First-principles data

PdIrGe [P4/nmm], (100) surface, 7.8 Å film
functional: DFT-PBEsol
electronic density of states near the Fermi level (within about 0.2 eV): 0.698 states/eV per atom